Calculated properties

According to GGA-PBEsol, Ti4MoBi (space group C2/m, no. 12) has a bulk modulus of 131 GPa.
At the GGA-PBEsol level, V10CuAu (space group C2/m, no. 12) (remark: doubtful: it relaxed to a cell whose proportions differ from the given one's by over 8%) shows a bulk modulus of 198 GPa.